Simulation summary

orthorhombic Au2Sn2Sb (Cmc2_1, orthorhombic), Si-for-Sn substitution (SiSn) (next to 3 Au and 1 Sb), on 1 of 12 sublattice sites
functional: PBEsol
mean density of states in a window of roughly ±0.4 eV centred on EF: 0.386 states/eV per atom

Ta5GaB2 (Fmmm)
functional: rMS-RPBEl
mean density of states in a window of roughly ±0.4 eV centred on EF: 0.457 states/eV per atom

tetragonal Ba2PdAg3Bi4 (P-4m2, tetragonal), Mg-for-Ag substitution (MgAg) (4-fold site), dopant: Mg, 16.7%
functional: EV93
remark: doubtful
mean density of states in a window of roughly ±0.4 eV centred on EF: 0.361 states/eV per atom

cubic CaMgYZn (F-43m, cubic)
functional: r2SCAN+SOC
mean density of states in a window of roughly ±0.4 eV centred on EF: 0.660 states/eV per atom

Co2Al5 (P63/mmc), Cu substituting for Co (6-fold site), 1 in 8
functional: HSE06
mean density of states in a window of roughly ±0.4 eV centred on EF: 0.223 states/eV per atom

tetragonal NbCuAl2 (P4/mmm, tetragonal)
functional: HISS
mean density of states in a window of roughly ±0.4 eV centred on EF: 0.197 states/eV per atom

V2GaC (P63/mmc), F substituting for C, 1 in 8
functional: HSE06
mean density of states in a window of roughly ±0.4 eV centred on EF: 0.409 states/eV per atom

Sr3Sn4Sb (I4/mcm)
functional: HSEsol
mean density of states in a window of roughly ±0.4 eV centred on EF: 0.431 states/eV per atom

tetragonal ScMnS2 (P4/mmm, tetragonal)
functional: r2SCAN+SOC
mean density of states in a window of roughly ±0.4 eV centred on EF: 0.380 states/eV per atom
maximum spin magnetic moment on a single atom: 4.283 μB
largest magnitude of the atomic orbital moment μL: 0.008 μB

hexagonal Ba3ZrRu2O9 (P6_3/mmc, hexagonal), Ag-for-Ru substitution (AgRu), on 1 of 4 sublattice sites
functional: r2SCAN+rVV10
mean density of states in a window of roughly ±0.4 eV centred on EF: 0.476 states/eV per atom

NbIrNiZn (I-4m2)
functional: r2SCAN+rVV10
remark: doubtful: the average over energy may be far from the value at the Fermi level itself, and can even change the other way
mean density of states in a window of roughly ±0.4 eV centred on EF: 0.538 states/eV per atom

trigonal Ti2TaW2N5 (P3m1, trigonal), neutral Ta vacancy (VTa), 40-atom supercell
functional: PBEsol
mean density of states in a window of roughly ±0.4 eV centred on EF: 0.429 states/eV per atom

orthorhombic La2Pd3TiGe4 (C222, orthorhombic), Pt-for-Pd substitution (PtPd) (5-fold site), on 1 of 9 sublattice sites
functional: r²SCAN
mean density of states in a window of roughly ±0.4 eV centred on EF: 0.455 states/eV per atom

cubic ordered Ba0.5Sr0.5Mg2 (F-43m, cubic), neutral H at an interstitial site (H_i), 24-atom supercell
functional: SCAN+rVV10
mean density of states in a window of roughly ±0.4 eV centred on EF: 0.729 states/eV per atom

Ti3AgAl4 (P2/m)
functional: HSE06
mean density of states in a window of roughly ±0.4 eV centred on EF: 0.518 states/eV per atom

tetragonal Hf4PdGa (P4/mcc, tetragonal), Pt-for-Pd substitution (PtPd), on 1 of 4 sublattice sites
functional: v2-sregTM
mean density of states in a window of roughly ±0.4 eV centred on EF: 1.049 states/eV per atom

monoclinic Ta6MoC7 (C2/m, monoclinic)
functional: rev-vdW-DF2
mean density of states in a window of roughly ±0.4 eV centred on EF: 0.334 states/eV per atom

Hf3V (Fm-3m)
functional: MS2
mean density of states in a window of roughly ±0.4 eV centred on EF: 1.329 states/eV per atom
near-EF spin polarization: -13.89 %
maximum spin magnetic moment on a single atom: 1.860 μB

hexagonal TaZn2 (P6_3/mmc, hexagonal)
functional: HSE12
mean density of states in a window of roughly ±0.4 eV centred on EF: 0.347 states/eV per atom

cubic YPtPdIn (F-43m, cubic)
functional: r2SCAN+SOC
mean density of states in a window of roughly ±0.4 eV centred on EF: 0.466 states/eV per atom

monoclinic La4RuAu (C2/c, monoclinic)
functional: HSE06
mean density of states in a window of roughly ±0.4 eV centred on EF: 0.811 states/eV per atom

tetragonal Zr4Zn3Al (P4/mmm, tetragonal), neutral Al on the Zn site (AlZn) (site 1 of 2), 32-atom supercell
functional: optB88-vdW
mean density of states in a window of roughly ±0.4 eV centred on EF: 0.722 states/eV per atom

trigonal Co5Pd (P-3m1, trigonal)
functional: LDA
mean density of states in a window of roughly ±0.4 eV centred on EF: 1.094 states/eV per atom
near-EF spin polarization: -42.85 %
maximum spin magnetic moment on a single atom: 1.714 μB

α-MoB2
functional: revTPSS
mean density of states in a window of roughly ±0.4 eV centred on EF: 0.491 states/eV per atom